First-principles data

| formula | case | theory | remark | min. Co-Co bond distance [Å] | d_max(Co–Co) [Å] | Co–S bond length to the adsorbate [Å] |
|---|---|---|---|---|---|---|
| bare Co(0001) | surface Co atom (bonded to 9 Co, and to S of the adsorbate; 0.1 Å above the adsorbate-free surface's top heavy atom; one of 2 alike) beside intact adsorbed MeSH, coverage 1.19 per nm² | r2SCAN+rVV10 | at best metastable, as a reacted form is lower | 2.43 | 2.54 | 2.20 |